DFT results

Crystal & System & Theory & Remark & Result \\
\hline
pristine NiAl(110) & surface Ni atom (bonded to 6 Al and 4 Ni, and to C of the adsorbate; level with the adsorbate-free surface's top heavy atom) beside reacted CF3 (split into CF2 (on Ni) and F (on Al)), at a coverage of 1.08/nm² & RPBE ΔSCF on r2SCAN+rVV10 geometries & its lab check passed, but had no case like this; other products may be lower & Ni 2p3/2 binding energy (referenced to the Fermi level, calibrated to one measured line) 853.54 eV; ΔBE(Ni 2p3/2) vs. the substrate peak 0.67 eV \\
pristine (010) facet of Pnma NiSi (smallest lattice constant b) & surface Ni atom (bonded to H and 4 Si, and to Si of the adsorbate; 0.1 Å above the adsorbate-free surface's top heavy atom) beside reacted SiH2 (split into SiH (on Ni and Si) and H (on Ni)), at a coverage of 0.89/nm² & RPBE ΔSCF on r2SCAN+rVV10 geometries & its lab check passed, but had no case like this; the thin slab distorts; the surface is metastable, as it has a lower form; its calibration, in a metal, may not carry over; other products may be lower & Ni 2p3/2 binding energy (referenced to the Fermi level, calibrated to one measured line) 853.45 eV \\